zinc-blende GaAs, Fe interstitial defect (Fe_i) by r²SCAN with HSE06 band edges (remark: a lower state may be missing; spin-orbit coupling matters here, and is left out; less sure for a partly filled d or f shell; a charge may not be stable) => trap level E_t − E_v (+2/+1) 0.14 eV, trap depth E_c − E_t (+2/+1) 1.22 eV
β-Si3N4(0001) with 6.0 F and 6.0 NH per nm², surface N atom (bonded to H and 2 Si; 1.3 Å below the surface's top heavy atom; one of 9 alike) by r²SCAN on r²SCAN+rVV10 geometries => ground-state QTAIM charge of N -1.98 e, Q_Bader of N (final state, incl. core-hole charge) -1.57 e
gas-phase dissociative electron attachment e⁻ + SnMe3(NEt2) → SnMe2(NEt2) + CH3⁻ by B2GP-PLYP-D3(BJ)//ωB97X-D3(BJ) (remark: not checked against measurements) => thermochemical onset at 0 K 2.81 eV
bare Si(100) in the p(2×2) buckled-dimer reconstruction, Cl atom (bonded to Si of the surface) of the adsorbed product of the step SiMe3Cl → SiMe3* + Cl*, coverage 0.85 per nm² by r²SCAN ΔSCF on r²SCAN+rVV10 geometries (remark: not checked against measurements; the product may have lower forms) => Cl 2p3/2 binding energy minus that of Cl bonded to Si in gaseous SiMe3Cl -1.27 eV, initial-state part of the Cl 2p3/2 shift (relative to Cl bonded to Si in gaseous SiMe3Cl) 0.88 eV, final-state (screening) part of the Cl 2p3/2 shift (relative to Cl bonded to Si in gaseous SiMe3Cl) -2.15 eV
the gas-phase oxidative addition RhCl(PF3)2 + N2H4 → Rh(NH2)2Cl(PF3)2 by r²SCAN-D4//ωB97X-D3(BJ) (remark: the same calculation in ωB97M-V missed its lab check on activation energies; spin-contaminated) => enthalpy of activation at 298 K (singlet pathway, from separated reactants) 7.0 kJ/mol
In-Ga-O in the amorphous phase (In:Ga at. ratio 2:1), In atom (bonded to 5 O at 2.05 to 2.13 Å), defect-free, quenched sample 2 by HSE06 on r²SCAN geometries (remark: such values missed their lab check, which had only other elements; a learned potential made the glass) => ¹¹⁵In C_Q 265 MHz
nickel cluster containing 6 atoms, supported on titanium(0001), unreacted with the surface by PBEsol (remark: the same calculation in r2SCAN+rVV10 missed its lab check; a larger cell may hold a lower, longer shape; the program warned about an electronic state; the slab's magnetism may be an artefact) => energy of the heaped or upright form less the flat-lying form 1.26 eV
amorphous SiO2 with 4.1 OH groups/nm², surface O atom (bonded to Si, and to Si of the adsorbate; 0.6 Å below the adsorbate-free surface's top heavy atom; one of 3 alike) beside the adsorbed product of the step O-H* + (O)2SiHCl* → (O)3SiH* + HCl (earlier: SiHCl3 binds at O-H and loses Cl as HCl, then the grafted group loses Cl as HCl to another O-H), coverage 0.69 per nm² by r²SCAN+rVV10 (remark: one small patch, and a learned potential made the glass; the surface is metastable, as it has a lower form; the product may have lower forms) => internuclear distance of the oxygen-silicon bond 1.64 Å, distance from surface O to the bonded Si atom of the adsorbate 1.65 Å